Simulation summary

Within r2SCAN+SOC, Mg2Cd2ZnS5 (Cm, monoclinic) (remark: doubtful: it includes the strain energy of another functional's geometry) is found to have a ΔE_f of -1.19 eV/atom.